Calculated properties

monoclinic Ru₃Co₅Zr₆Mg₂ (space group Pm, #6) was studied in MACE-MPA-0 (machine-learned potential), where its formation energy referenced to the R-3m phases of MgZr₃Ru₄ and MgZr₃Co₄ equals 2.393 meV atom⁻¹.